Computed values

With optB86b-vdW, we obtain for ZrHfBe<sub>4</sub> [#12] (remark: doubtful: it includes the strain energy of another functional's geometry) an enthalpy of mixing ΔH<sub>mix</sub> from the P6/mmm end members Be<sub>2</sub>Hf and Be<sub>2</sub>Zr of 0.475 meV per atom. Calculations on ZrHf<sub>3</sub>Be<sub>8</sub> [#69] with optB86b-vdW (remark: doubtful: it includes the strain energy of another functional's geometry) yield an enthalpy of mixing ΔH<sub>mix</sub> from the P6/mmm end members Be<sub>2</sub>Hf and Be<sub>2</sub>Zr of 0.472 meV per atom.